DFT results

formula; case; functional; minimum nonbonded C(ads)···Ga(surf) distance [Å]; largest In-C bond length change upon adsorption [Å]
InCp adsorbed on hydroxylated β-Ga2O3(010), with 5.8 terminal OH and 5.8 bridging OH per nm²; coverage 0.73 per nm², intact; r²SCAN+rVV10; 2.82; 0.075